Calculations on a Cl atom (bonded to Mo, and to Ga of the surface; one of 2 alike) of intact adsorbed MoO2Cl2 on β-Ga2O3 (010) surface without adsorbates (surface coverage 0.73 nm⁻²) with r2SCAN ΔSCF on r2SCAN+rVV10 geometries (remark: its lab check passed, but had no case like this; the surface is metastable, as it has a lower form; at best metastable, as a reacted form is lower) yield a Cl 2p3/2 core ionization energy (relative to the vacuum level of the surface with no adsorbate, calibrated using one experimental peak) of 204.62 eV.
With RPBE ΔSCF on r2SCAN+rVV10 geometries, we obtain for a Cl atom (bonded to Nb, and to Ir of the surface; one of 4 alike) of intact adsorbed NbCl5 on adsorbate-free Ir(111) (surface coverage 0.98 nm⁻²) (remark: its lab check passed, but had no case like this) a Cl 2p3/2 core-level binding energy relative to E_F (calibrated against one experimental peak) of 198.19 eV.
Calculations on a Cl atom (bonded to Si; one of 2 alike) of intact adsorbed SiCl2 on 1 ML H(fcc)/Ru(0001) (surface coverage 0.99 nm⁻²) with PBEsol ΔSCF on r2SCAN+rVV10 geometries (remark: its lab check passed, but had no case like this; a bond of the surface opens) yield a Cl 2p3/2 core-level binding energy relative to E_F (calibrated against one experimental peak) of 198.87 eV.
With PBEsol ΔSCF on r2SCAN+rVV10 geometries, we obtain for a Cl atom (bonded to Si; Cl-Si 2.16 Å) of intact adsorbed Si2Cl6 on clean m-HfO2(001) (surface coverage 0.95 nm⁻²) (remark: its lab check passed, but had no case like this; the surface is metastable, as it has a lower form; at best metastable, as a reacted form is lower) a Cl 2p3/2 core ionization energy (relative to the vacuum level of the surface with no adsorbate, calibrated using one experimental peak) of 203.53 eV.
Calculations on a Cl atom (in Cl4Si2; bonded to Si) of reacted Si2Cl6 (split into Cl4Si2 (on N and Si) and 2 × Cl (on Si)) on β-Si3N4 (0001) surface without adsorbates (surface coverage 0.67 nm⁻²) with PBEsol ΔSCF on r2SCAN+rVV10 geometries (remark: its lab check passed, but had no case like this; the surface is metastable, as it has a lower form; other products may be lower) yield a Cl 2p3/2 core ionization energy (relative to the vacuum level of the surface with no adsorbate, calibrated using one experimental peak) of 205.62 eV.
With PBEsol ΔSCF on r2SCAN+rVV10 geometries, we obtain for a Cl atom (in Cl3In; bonded to In, and to Si of the surface) of reacted InCl3 (inserted into a surface Ge-Si bond) on Si0.5Ge0.5(100)-2×1 with 1 ML of H (one on every dimer atom) (surface coverage 0.82 nm⁻²) (remark: its lab check passed, but had no case like this; one random arrangement of the alloy; other products may be lower) a Cl 2p3/2 core ionization energy (relative to the vacuum level of the surface with no adsorbate, calibrated using one experimental peak) of 204.27 eV.
With HSE06 ΔSCF on r2SCAN+rVV10 geometries, we obtain for a Cl atom (bonded to Cl) of intact adsorbed Cl2 on amorphous Al2O3 with 7.2 F per nm² (coverage 0.90 per nm²) (remark: its lab check passed, but had no case like this; one small patch, and a learned potential made the glass; the surface is metastable, as it has a lower form; less sure, as electrons probably drifted into a level that the hole pulls down) a Cl 2p3/2 core ionization energy (relative to the vacuum level of the surface with no adsorbate, calibrated using one experimental peak) of 207.46 eV.
With r2SCAN ΔSCF on r2SCAN+rVV10 geometries, we obtain for a Cl atom (bonded to Al; Cl-Al 2.08 Å) of intact adsorbed Al2Cl6 on bare Cu(111) (coverage 1.14 per nm²) (remark: its lab check passed, but had no case like this; partly dissociated, with a bond stretched by over 18%; at best metastable, as a reacted form is lower; the hole is probably overscreened in this small cell; a charge-transfer final state, so the main line may lie higher) a Cl 2p3/2 core-level binding energy relative to E_F (calibrated against one experimental peak) of 199.37 eV.
With r2SCAN ΔSCF on r2SCAN+rVV10 geometries, we obtain for a surface Cl atom (bonded to Si of the adsorbate; 1.7 Å above the adsorbate-free surface's top heavy atom) beside reacted SiH2 (turned into ClH2Si (with Cl from the slab, on Si)) on Si(100)-(2×1):Cl with Cl–Si–Si–Cl dimers (surface coverage 0.85 nm⁻²) (remark: its lab check passed, but had no case like this; other products may be lower) a Cl 2p3/2 core ionization energy (relative to the vacuum level of the surface with no adsorbate, calibrated using one experimental peak) of 204.80 eV.